First-principles data

Within DFT (r2SCAN), a Ga vacancy near the Al2O3/As-terminated In0.5Ga0.5As(001) interface (2.4 Å deep in In0.5Ga0.5As, measured from interface 1 (upper As-terminated (001) face of In0.5Ga0.5As against Al2O3), 4 As neighbours) (remark: one site in one model; shallow levels aren't counted; includes a wider rearrangement of the stack) is found to have a lowest-energy charge state over the entire In0.5Ga0.5As bandgap of -1 e.